Simulation summary

r2SCAN meta-GGA run on Ca2Au3Ga (Pmm2) finished: bulk modulus = 64 GPa
r2SCAN+rVV10 run on AmOI (P4/nmm) finished: mean Bader charge (Am) = 1.97 e, mean Bader charge (O) = -1.30 e, mean Bader charge (I) = -0.67 e